Task: estimate the HSE06+D3 result for YFBr2 (Immm).
Answer: average volume per atom 29.6 A^3/atom